First-principles data

Compound; Symmetry; System; Functional; Remark; Result
ordered Ga0.875Al0.125As0.875Sb0.125; R3m; -; r2SCAN; -; "unit-cell edge length a 4.051 Å; lattice constant c 79.39 Å"
SrSnO3; Imma; Y substituting for Sr, 1 in 6; r2SCAN; -; "unit-cell edge length a 5.771 Å; unit-cell edge length b 8.109 Å; lattice constant c 5.764 Å; average distance from the impurity site to the 5 nearest atoms 2.328 Å; per-atom volume change ΔV/V0 1.137 %"
Ti4W4C5; R3m; P_C (site 2 of 3), substitution level 1/10; r2SCAN; -; "unit-cell edge length a 6.140 Å; lattice constant c 14.78 Å; average distance from the impurity site to the 6 nearest atoms 2.280 Å; per-atom volume change ΔV/V0 3.960 %"
Ti4MoCu3; P4/mmm; Nb_Mo, substitution level 1/4; r2SCAN; -; "unit-cell edge length a 3.142 Å; lattice constant c 12.04 Å; average distance from the impurity site to the 8 nearest atoms 2.724 Å; per-atom volume change ΔV/V0 0.639 %"
Sn2Ge9Si; P3m1; Al_Sn (site 1 of 2), substitution level 1/8; r2SCAN; -; "unit-cell edge length a 4.087 Å; lattice constant c 20.12 Å; average distance from the impurity site to the 4 nearest atoms 2.457 Å; per-atom volume change ΔV/V0 -1.364 %"
InAl3N3P; Pm; -; r2SCAN; -; "unit-cell edge length a 5.582 Å; unit-cell edge length b 3.366 Å; lattice constant c 5.842 Å"
L12 TaRh3; Pm-3m; Sn substituting for Ta, 1 in 8; r2SCAN; -; "unit-cell edge length a 3.871 Å; average distance from the impurity site to the 12 nearest atoms 2.776 Å; per-atom volume change ΔV/V0 0.573 %"
α-MoB2; P6/mmm; Zr substituting for Mo, 12.5% Zr; r2SCAN; -; "unit-cell edge length a 3.035 Å; lattice constant c 3.349 Å; average distance from the impurity site to the 12 nearest atoms 2.448 Å; per-atom volume change ΔV/V0 1.970 %"
Sn2BiTaO6; R3; -; r2SCAN+rVV10; -; "unit-cell edge length a 5.546 Å; lattice constant c 19.88 Å"
HfSn3O8; P2; N_O (site 4 of 4), substitution level 1/16; r2SCAN; -; "unit-cell edge length a 4.785 Å; unit-cell edge length b 5.780 Å; lattice constant c 5.255 Å; average distance from the impurity site to the 3 nearest atoms 2.116 Å; per-atom volume change ΔV/V0 1.114 %"
TiFe6Sn6; P6/mmm; In_Sn (site 1 of 3), substitution level 1/18; r2SCAN; not the ground state; "unit-cell edge length a 5.321 Å; lattice constant c 8.939 Å; average distance from the impurity site to the 6 nearest atoms 2.701 Å; per-atom volume change ΔV/V0 0.104 %"
ScCu3Ga2; P63/mmc; Ti substituting for Sc, 1 in 6; r2SCAN; -; "unit-cell edge length a 4.131 Å; lattice constant c 11.57 Å; average distance from the impurity site to the 14 nearest atoms 2.841 Å; per-atom volume change ΔV/V0 -1.158 %"